{"compound": "a-SiO2, surface OH number density = 4.1 per nm²", "system": "etch step (*O)3Si(OH) + HF(g) → (*O)3SiF + H2O(g) (HF replacing OH, with a neighbouring group of the surface as the proton's relay), Si site, starting Si-O bonds (Å): 1.59, 1.61, 1.64, 1.65, cell 1.45 nm²", "method": "r2SCAN+rVV10", "remark": "this method missed its lab check on barriers; one patch of a glass that a learned potential made; one site of one small amorphous model; the surface is metastable, as it has a lower form", "energy barrier from the adsorbed state [eV]": 0.69, "energy of the transition state relative to the isolated reactants [eV]": -0.09, "barrier for the reverse step, starting from an intermediate [eV]": 0.44}
{"compound": "hydrogen-terminated silicon (111) with one Si-H bond per top-layer atom", "system": "etch step (*Si)GeHF2 + HCl(g) → *SiH + GeHClF2(g) (HCl breaking the last Ge-Si back bond), 1.15 nm² surface cell", "method": "HSE06-D3(BJ)//r2SCAN+rVV10 with a ωB97M-V cluster correction", "remark": "r2SCAN+rVV10 missed its lab check on barriers", "activation energy Ea with respect to the adsorbed reactant state [eV]": 2.01, "E(TS) − E(separated reactants) [eV]": 1.74, "energy barrier for the back reaction from the adsorbed product complex [eV]": 2.09}